Calculated properties

At the DFT-PBEsol level, monoclinic copper chromium oxide (CuCr2O3) (C2/m) shows a mean distance from the Cr site to its 6 nearest neighbours of 2.114 Å.
According to PBE0, 3C-SiC (F-43m) has a computed band gap of 2.97 eV. In experiments on SiC (F-43m), the band gap is 2.3 eV (β (cubic, 3C)).
At the PET-OMat-S (machine-learned potential) level, TlCuTiN2 (P-4m2) shows a volume of 16.8 Å³ per atom.
At the r²SCAN+D3(BJ) level, orthorhombic aluminum antimonide (AlSb) (Cmcm) (remark: doubtful: it includes the strain energy of another functional's geometry) shows an energy relative to the zinc blende structure of 251.8 meV/atom.
At the HSE06@PBE level, trigonal Cd2MgS2Se (P3m1) (-2.4% biaxial (11-20) strain at constant perpendicular cell length) shows a computed smallest direct gap of 2.079 eV.
At the DFT-r2SCAN level, tetragonal Th2N2Se (I4/mmm) (remark: doubtful) shows an electron effective mass of 0.71 electron masses.
At the GFN1-xTB (tight binding) level, trigonal Al2PAs (P3m1) (-3% uniaxial deformation along [0001], cell otherwise fixed) shows an energy relative to the unstrained cell of 8.664 meV/atom and a uniaxial stress, positive in tension of -4.401 GPa.
According to rev-vdW-DF2, monoclinic ReMo3S4Te4 (Pm) has a density of states within about 0.4 eV of the Fermi level of 0.361 states/eV per atom.